Simulation summary

| formula | symmetry | case | theory | me* [m_e] |
|---|---|---|---|---|
| Sr2LuBiO6 | C2/m, No. 12 | (010) plane strained biaxially by -1.6% | DFT-r2SCAN | 0.49 |